First-principles data

According to r2SCAN meta-GGA, Sr2TiVN4 (P4mm) has a ρ_calc of 4.83 g/cc, an energy relative to competing phases of 74 meV per atom and a cohesive energy Ec of 5.44 eV atom⁻¹.
According to vdW-DF3-opt2, Sb2TeS2 (R3m) has a ρ_calc of 5.42 g/cc and an energy relative to competing phases of 24 meV per atom.
According to r2SCAN meta-GGA, Li₂BeF₄ (FLiBe) (No. 227) has a ρ_calc of 2.85 g/cc, an energy relative to competing phases of 11 meV per atom and a cohesive energy Ec of 4.82 eV atom⁻¹.
According to r2SCAN+U, Ni2Rh2O5 (C2/m) has a ρ_calc of 7.17 g/cc, an energy relative to competing phases of 77 meV per atom and a Fermi-level density of states of 0.20 per eV per atom.